DFT results

Compound  Space group  Case  Method  Remark  Calculated occupied-unoccupied gap [eV]
trigonal YLuN2  P-3m1  S-for-N substitution (next to 6 Y), 16.7% S doping  DFT (PBEsol)  -  0.000
monoclinic ordered In0.625Al0.375As  Cm  Fe-for-Al substitution (site 2 of 3), 1 of 6 replaced  DFT (PBEsol)  doubtful: the moment doesn't fit the electron count, so bands are partly filled on this k-mesh  0.000
Sn7SiGe8  P1  -  DFT (r2SCAN)  -  0.000
AgGaTe2  I-42d  Sn substituting for Te, 1 in 16  r2SCAN+D3(BJ)-ATM  -  0.160